Simulation summary

compound; symmetry; system; theory; remark; result
reaction Co(iPr-amd)* → Co* + iPr-amd* on Co(0001); -; iPr-amd: N,N'-diisopropylacetamidinate; harmonic transition-state theory on RPBE//rev-vdW-DF2; -; "log10 of the forward rate coefficient in s⁻¹ at 200 °C 3.7; log10 of the forward rate coefficient in s⁻¹ at 300 °C 5.3; log10 of the forward rate coefficient in s⁻¹ at 400 °C 6.4; log10 of the reverse rate constant in s⁻¹ at 300 °C, per site at unit coverages 6.5"
disordered RuO2/Ru(0001) with 3.8 OH nm⁻², a stand-in for ruthenium's native oxide; -; "tricarbonyl(trimethylenemethane)ruthenium adsorbed on a full inhibitor layer of acetic acid (bound by AcOH + OH* → C2H3O2* + H2O; 3.8 per nm²), 1.57 nm² cell, gas at 10 Pa"; transition-state theory on rev-vdW-DF2//r²SCAN+rVV10; "not checked against measurements; its electronic state is in doubt; one patch of a glass that a learned potential made; with estimated vibrations"; log10(θ) at adsorption-desorption equilibrium for the intact molecule, 250 °C, reactions ignored -7.4
zinc-blende GeSi; -; K incorporated on the Si sublattice; r²SCAN; this charge state isn't settled; Bader charge of the K atom in charge state -2 0.68 e
the gas-phase reaction Cu(dmap)2 → Cu(dmap) + dmap; -; dmap: 1-dimethylamino-2-propoxo; ωB97M(2)//PBE0-D3(BJ); not checked against measurements; reaction enthalpy for bond cleavage at 298 K 349.1 kJ mol⁻¹
gas-phase reaction AlCl3 + HI → AlCl2I + HCl; -; -; ωB97M-V//ωB97X-D3(BJ); -; "transmission coefficient κ (Eckart tunneling, highest TS, 100 °C) 1; transmission coefficient κ (Eckart tunneling, highest TS, 200 °C) 1; transmission coefficient κ (Eckart tunneling, highest TS, 300 °C) 1; transmission coefficient κ (Eckart tunneling, highest TS, 400 °C) 1"
Cu; Fm-3m; free-standing 1.24 nm thick (111) film, 6 atomic layers, with 9 N atoms/nm² adsorbed in an ordered layer on the top face, 300 K, current along [10-1]; r²SCAN; "not checked against measurements; the adsorbed layer is unstable against desorbing as molecules"; "ballistic conductance per unit width for a Fermi level shift of -0.2 eV 11.5 G₀/nm; ballistic conductance per unit width for a Fermi level shift of -0.1 eV 11.8 G₀/nm; ballistic conductance per unit width for a Fermi level shift of +0.1 eV 11.2 G₀/nm; ballistic conductance per unit width for a Fermi level shift of +0.2 eV 10.8 G₀/nm"
gas-phase dissociative electron attachment e⁻ + SiMe3(iBu) → SiMe2(iBu)⁻ + CH3; -; -; PBE0-D3(BJ)//ωB97X-D3(BJ); not checked against measurements; thermochemical threshold at 0 K 2.94 eV
lithium–neon neutral-atom pair in isolation; -; lowest electronic state found, head-on collision, by centre-of-mass energy; scalar-relativistic Hartree-Fock; not checked against measurements; "distance of closest approach at 1000 eV 0.1731 Å; distance of closest approach at 3000 eV 0.0871 Å"